First-principles data

compound	symmetry	case	method	remark	surface formation energy [J m-2]
YCu	Pm-3m	(110) surface, 9.7 Å film	GGA-PBE	doubtful: it includes the strain energy of another functional's geometry	1.05